DFT results

We ran LDA on Cu₂O₃ (copper(III) oxide) [Fdd2, no. 43] and found that its calculated lowest direct band-gap energy E_dir is 0.163 eV. When BaBe₂P₂ [I4/mmm, no. 139] is calculated with mBEEF, the effective mass of electrons is 0.53 mₑ. When HgYAuGa [F-43m] is calculated with GGA-PBEsol, the ν_H is 0.414, the polycrystalline longitudinal sound velocity is 3.132 km s⁻¹, the polycrystalline transverse sound velocity is 1.199 km s⁻¹ and the Debye temperature Θ_D from the average sound velocity is 149.0 K. We ran PET-OMat-S (machine-learned potential) on B₅N₂P₂As [I4̄m2, no. 119] (remark: without LO-TO splitting) and found that its maximum zone-center phonon frequency (no LO-TO splitting) is 907 1/cm.